Simulation summary

[transition-state theory on rev-vdW-DF2//r2SCAN+rVV10] amorphous SiO2 with 4.1 OH per nm², reaction O-H* + Ru(tmm)(CO)3 → O-Ru(CO)3(tmm·H)* (Ru(tmm)(CO)3 = tricarbonyl(trimethylenemethane)ruthenium) at a full inhibitor layer of benzotriazole (bound by benzotriazole + OH* → C6H4N3* + H2O; 2.1 per nm²), 1.45 nm² cell, gas at 10 Pa (remark: not checked against measurements; one patch of a glass that a learned potential made; the product can fall back, so it assumes a further step that takes 1 s; the slab has a lower form; with estimated vibrations): log₁₀ of the net reaction rate per surface site (s⁻¹) at 150 °C, side reactions ignored = -11.2, log₁₀ of the net reaction rate per surface site (s⁻¹) at 250 °C, side reactions ignored = -10.7, log₁₀ of the net reaction rate per surface site (s⁻¹) at 350 °C, side reactions ignored = -11.2